First-principles data

| Crystal | Symmetry | Functional | Bulk modulus K [GPa] |
|---|---|---|---|
| BaCdSb₂Sr | Cmc2₁ | r2SCAN+rVV10 | 35 |
| Ag₃RhZn₄ | P4/mmm | r²SCAN | 120 |
| Ag₄Ga₂Mg₂Zn | C2/m | r²SCAN | 78 |
| Ti3Ga | Pmmn | r²SCAN | 121 |